{"compound": "a-InGaZnO (In:Ga:Zn = 3:1:1)", "system": "Ga atom (neighbours O at 1.87, 1.91 and 1.96 Å; nearest metal Ga at 2.89 Å; 1.64 Å from the defect) with the most spin in its sphere at an O vacancy holding one H (charge 0; as H on metal; the missing O was bonded to 3 In and 1 Ga; nearest metals Ga at 1.6 Å, In at 2.3 Å, In at 2.5 Å, In at 3.6 Å and Ga at 3.8 Å)", "method": "r²SCAN", "remark": "a learned potential made the glass; it may ionize in a larger cell; this form is never the stable one in HSE06", "site-projected s spin magnetisation (PAW sphere) [electrons]": 0.173, "atomic p spin population (PAW sphere) [electrons]": 0.089, "local d spin magnetization in the PAW sphere [electrons]": 0.006}
{"compound": "CoSi₂(111) surface reaction SiCl₃N(C(CH₃)(NCH(CH₃)₂))(CH(CH₃)₂) → iPr-amd + SiCl₃ (Si termination, all species adsorbed)", "system": "iPr-amd: N,N'-diisopropylacetamidinate", "method": "RPBE//rev-vdW-DF2", "remark": "not checked against measurements; a lower, chelated state may have been missed", "energy of reaction with all species adsorbed separately [eV]": -0.60}
{"compound": "a-InGaZnO (In:Ga:Zn = 5:1:3)", "system": "O atom (bonded to 4 In at 2.15 to 2.22 Å) (the 3rd highest in coupling of 3 such), quenched, defect-free, sample ID 1", "method": "r²SCAN", "remark": "such values missed their lab check; a learned potential made the glass", "C_Q (e²qQ/h) of ¹⁷O [MHz]": -2.40, "quadrupole asymmetry parameter η": 0.05}
{"compound": "electron-impact dissociative attachment of HfCl(NH₂)₂ gas forming Hf(NH₂)₂ and Cl⁻", "method": "r²SCAN-D4//ωB97X-D3(BJ)", "remark": "not checked against measurements; the spin-orbit correction may lower a closed shell slightly too much", "thermochemical threshold at 0 K [eV]": 2.14}
{"compound": "fluorine incorporated in place of oxygen in an amorphous In-Ga-O network (In-to-Ga ratio of 3 to 1)", "system": "total charge +1, fluoride configuration, first shell of F: Ga/In/In at 2.11/2.23/2.46 Å", "method": "r²SCAN", "remark": "a learned potential made the glass", "wavenumber of the highest harmonic normal mode of the defect in a frozen host [cm-1]": 321, "Bader partial charge on that fluorine [e]": -0.82}
{"compound": "ZnEt2 adsorbed on bare Ge(100), with buckled dimers (p(2×2))", "system": "undissociated, 0.78 molecules/nm²", "method": "r²SCAN+rVV10", "remark": "this method missed its lab check; at best metastable, as a reacted form is lower in r2SCAN+rVV10", "E_ad (negative values indicate attraction to the surface) [eV]": -0.94}
{"compound": "layered hexagonal GaN (layers constrained to be planar) doped with 18.8% Zn on the cation sublattice and charge-compensated by 6.25% vacancies on the N sublattice", "system": "zero pressure, one Ga₃₉Zn₉N₄₅ SQS", "method": "r²SCAN+rVV10", "remark": "not checked against measurements", "ΔE vs. wurtzite (B4) [meV per formula unit]": 351.6}
{"compound": "gas-phase dissociative electron attachment e⁻ + Et2O → CH3CH2OCH2⁻ + CH3", "system": "parent molecule: diethyl ether", "method": "B2GP-PLYP-D3(BJ)//ωB97X-D3(BJ)", "remark": "not checked against measurements", "thermochemical threshold at 0 K [eV]": 3.77}
{"compound": "gas-phase reaction MoO2Br2 + Si(NH2)4 → MoO(OSi(NH2)3)(NH2)Br2", "system": "second reactant: a molecular model of an amino group; surface modeled: silicon nitride", "method": "ωB97X-V", "remark": "the new group bends back onto the metal, which a surface may not allow", "Hirshfeld partial charge on Mo in the reaction product [e]": 0.85, "Hirshfeld partial charge on Si in the reaction product [e]": 0.49}
{"compound": "V_O in amorphous Ga-Zn-O (Ga:Zn = 1:2 at. ratio)", "method": "DD-PBE0", "remark": "a learned potential made the glass; not checked against measurements", "σ[ε(+2/0)] over samples, each charge at its lowest-energy site [eV]": 0.19}
{"compound": "clean (110)-oriented RuAl surface", "system": "Cl atom (in ClSi; bonded to Si) of reacted SiH2Cl2 (split into ClSi (on Ru), 2 × H (on Ru) and Cl (on Al and Ru)), adsorbate coverage of 1.00 per nm²", "method": "r²SCAN ΔSCF on r²SCAN+rVV10 geometries", "remark": "not checked against measurements; other products may be lower", "Cl 2p3/2 binding energy shift relative to Cl bonded to Si in gas-phase SiH₂Cl₂ (work function of the adsorbate-free surface added) [eV]": -2.55, "ΔBE_initial(Cl 2p3/2) vs. Cl bonded to Si in SiH₂Cl₂(g), with Φ of the adsorbate-free surface added [eV]": 0.11, "Cl 2p3/2 BE shift due to final-state effects, referenced to Cl bound to Si in SiH₂Cl₂ vapor (WF of the adsorbate-free surface added to the BE) [eV]": -2.66}
{"compound": "gas-phase dissociative electron attachment e⁻ + Hf(CF3)(OMe)3 → Hf(OMe)3⁻ + CF3", "method": "r²SCAN-D4//ωB97X-D3(BJ)", "remark": "not checked against measurements", "thermochemical threshold at 0 K [eV]": 3.06}